According to r2SCANh, tetragonal Zn2SSe (I-42d) has a calculated band gap of 2.87 eV.